formula	space group	method	remark	alloy formation enthalpy from the I-42m parent compounds Li₂RaGeSe₄ and Li₂RaGeTe₄ [meV/atom]
RaLi₂GeTe₃Se	Cm	PBE0-1/3	doubtful: it includes the strain energy of another functional's geometry	9.944